Computed values

1. GeSn2N4 (P2_1/m), +5.4% [100]/[010] shear strain: r²SCAN+D3(BJ) elastic strain energy 4.817 meV atom⁻¹, τ_shear 1.894 GPa
2. GeSi2N4 (Imma), -1.2% axial strain in the [100] direction: GFN1-xTB (tight binding) elastic strain energy 1.667 meV atom⁻¹, uniaxial stress σ (positive in tension) -4.767 GPa
3. Hf3Nb4C3N4 (Cm), under uniaxial strain of +1% in the [010] direction, other dimensions fixed: SevenNet-l3i5 (machine-learned potential) elastic strain energy 1.500 meV atom⁻¹, uniaxial stress σ (positive in tension) 4.103 GPa
4. W3MoSe8 (Pmm2), +3.6% axial strain in the [010] direction: GFN1-xTB (tight binding) elastic strain energy 4.671 meV atom⁻¹, uniaxial stress σ (positive in tension) 1.938 GPa
5. zinc-blende GeC (F-43m), +3.6% uniaxial strain along [111]: HSE06+D3(BJ)-ATM (remark: doubtful: it includes the strain energy of another functional's geometry) elastic strain energy 40.38 meV atom⁻¹
6. TiMoSeS (P3m1), +0.75% axial strain in the [11-20] direction: PET-OMAD-S (machine-learned potential) elastic strain energy 0.447 meV atom⁻¹, uniaxial stress σ (positive in tension) 1.307 GPa
7. Ga5AlP6 (C222), +2.4% biaxial (001) strain at constant perpendicular cell length: PET-OMAD-S (machine-learned potential) elastic strain energy 12.21 meV atom⁻¹, direction-averaged in-plane stress σ_ip (positive for tension) 3.862 GPa
8. Ge2SSe3 (C2), ε_biax = +1% in the (100) plane: SevenNet-0 (machine-learned potential) elastic strain energy 0.219 meV atom⁻¹, direction-averaged in-plane stress σ_ip (positive for tension) 0.123 GPa
9. KNaSbNbO6 (F-43m), +3% biaxial strain in the (110) plane, other dimensions held: PBE elastic strain energy 25.42 meV atom⁻¹, direction-averaged in-plane stress σ_ip (positive for tension) 10.21 GPa
10. zinc-blende InP (F-43m), -2% axial strain in the [111] direction: Vashishta (force field) elastic strain energy 2.960 meV atom⁻¹, uniaxial stress σ (positive in tension) -1.841 GPa
11. HfFeGe (P-62m), ε_biax = -3% in the (10-10) plane: PET-MAD-S 1.6 (machine-learned potential) elastic strain energy 26.89 meV atom⁻¹, direction-averaged in-plane stress σ_ip (positive for tension) -9.997 GPa
12. GeSi3O8 (Immm), ε_biax = -0.75% in the (001) plane: PBE elastic strain energy 2.281 meV atom⁻¹, direction-averaged in-plane stress σ_ip (positive for tension) -5.774 GPa
13. PdSeO3, nanosheet, biaxial strain ε_∥ = -1.5%: r2SCAN (remark: doubtful: it includes the strain energy of another functional's geometry) elastic strain energy 2.200 meV atom⁻¹
14. HfTiSe4 (Cmmm), +3% axial strain in the [100] direction: PET-MAD-S 1.6 (machine-learned potential) elastic strain energy 9.403 meV atom⁻¹, uniaxial stress σ (positive in tension) 4.061 GPa
15. TiSiO4 (F-43m), ε_biax = +1.5% in the (001) plane: LDA+U elastic strain energy 2.239 meV atom⁻¹, direction-averaged in-plane stress σ_ip (positive for tension) 1.165 GPa
16. BiSbTe3, nanosheet, uniaxial strain of -0.75% in the sheet plane, transverse to the shortest primitive vector: PBE+D4 elastic strain energy 0.325 meV atom⁻¹, σ_2D (uniaxial, tensile positive) -0.418 N/m
17. PtSSe, nanosheet, biaxial strain ε_∥ = +3%: PBE elastic strain energy 19.80 meV atom⁻¹, mean normal membrane stress (tension positive) 2.745 N/m
18. GeSi3C4 (P3m1), +1.5% biaxial strain in the (0001) plane, other dimensions held: GFN1-xTB (tight binding) elastic strain energy 7.790 meV atom⁻¹, direction-averaged in-plane stress σ_ip (positive for tension) 6.988 GPa
19. alpha-Sn (Fd-3m), +1% biaxial (111) strain at constant perpendicular cell length: GFN1-xTB (tight binding) elastic strain energy 2.983 meV atom⁻¹, direction-averaged in-plane stress σ_ip (positive for tension) 1.312 GPa
20. In4GaBi5 (R3m), +2.25% biaxial (0001) strain at constant perpendicular cell length: PBE+D3(BJ) elastic strain energy 9.390 meV atom⁻¹, direction-averaged in-plane stress σ_ip (positive for tension) 1.649 GPa
21. CaBaHfZrO6 (Pm), +3% uniaxial strain along [100], other dimensions held: PBEsol elastic strain energy 7.317 meV atom⁻¹, uniaxial stress σ (positive in tension) 5.716 GPa
22. Bi4NO4Br (C2/m), under uniaxial strain of -4.5% in the [010] direction, other dimensions fixed: PET-OMat-S+D3(BJ) (machine-learned potential) elastic strain energy 17.12 meV atom⁻¹, uniaxial stress σ (positive in tension) -7.044 GPa
23. TiV4Si3 (I4/mcm), ε_biax = -1.2% in the (001) plane: r2SCAN elastic strain energy 5.558 meV atom⁻¹, direction-averaged in-plane stress σ_ip (positive for tension) -5.347 GPa
24. MgScSe2I (I-4m2), +0.75% [001]/[100] shear strain: PET-OMAD-S (machine-learned potential) elastic strain energy 0.065 meV atom⁻¹, τ_shear 0.108 GPa
25. ZB InAs, ε_biax = -2% in the (001) plane: PBEsol elastic strain energy 5.311 meV atom⁻¹, direction-averaged in-plane stress σ_ip (positive for tension) -1.558 GPa
26. 4H-BaRuO3, +3% biaxial (0001) strain at constant perpendicular cell length: CHGNet 0.3.0 (machine-learned potential) elastic strain energy 15.49 meV atom⁻¹, direction-averaged in-plane stress σ_ip (positive for tension) 5.462 GPa
27. ZnGeN2 (R3m), +1% axial strain in the [0001] direction: PET-OMAD-S+D3(BJ) (machine-learned potential) elastic strain energy 0.935 meV atom⁻¹, uniaxial stress σ (positive in tension) 2.726 GPa
28. Fe3Co4 (R-3m), +1.6% axial strain in the [11-20] direction: MEAM (force field) elastic strain energy 2.059 meV atom⁻¹, uniaxial stress σ (positive in tension) 3.492 GPa
29. FePt3 (P4/mmm), +2.25% biaxial strain in the (001) plane, other dimensions held: MEAM (force field) elastic strain energy 23.01 meV atom⁻¹, direction-averaged in-plane stress σ_ip (positive for tension) 10.83 GPa
30. In4As3P (P-43m), under uniaxial strain of +2.25% in the [001] direction, other dimensions fixed: CHGNet 0.3.0 (machine-learned potential) elastic strain energy 1.902 meV atom⁻¹, uniaxial stress σ (positive in tension) 0.962 GPa
31. LaY3O6 (R3), ε_biax = -0.5% in the (0001) plane: PBEsol elastic strain energy 0.753 meV atom⁻¹, direction-averaged in-plane stress σ_ip (positive for tension) -1.462 GPa
32. Cs2BrI (P4/mmm), -1.5% biaxial strain in the (001) plane: PBE elastic strain energy 1.834 meV atom⁻¹, direction-averaged in-plane stress σ_ip (positive for tension) -0.416 GPa